With r2SCAN with HSE06 band edges, we obtain for Bi$_{\mathrm{Mg}}$ in ordered Mg$_{0.5}$Zn$_{0.5}$O in Pmc2$_{1}$ (chemically ordered alloy) (remark: a further charge may be stable) a highest stable charge state of 1 e and a minimum stable charge state of 0.00 e.

Calculations on Pt$_{\mathrm{Ga}}$ in ordered Ga$_{0.75}$Al$_{0.25}$P in P-43m (chemically ordered alloy) with DFT-HSE06 yield a highest stable charge state of 1 e.

With r2SCAN with HSE06 band edges, we obtain for Pb$_{\mathrm{Al}}$ in Al$_{7}$BN$_{8}$ in Cm (ordered alloy, Wyckoff position 4b, coordinated by 4 N at an average distance of 1.90 Å) (remark: this method missed its lab check) a highest stable charge state of 1 e and a minimum stable charge state of -1 e.

With DFT-HSE06, we obtain for Si$_{\mathrm{In}}$ in ordered In$_{0.5}$Al$_{0.5}$P in P-4m2 (remark: this method missed its lab check) a highest stable charge state of 1 e and a minimum stable charge state of 0.00 e.